brookite (titania) (biaxially strained by +1.6% in the (010) plane) was studied in DFT (PBE), where its longest distance from O to its first shell of neighbours equals 2.115 Å and its strain normal to the (010) plane equals -1.614 %.
Within DFT (PBEsol), monoclinic cadmium mercury telluride CdHg<sub>2</sub>Te<sub>3</sub> (space group C2, No. 5) (remark: doubtful) is found to have a mean electron effective mass of 0.41 m_e.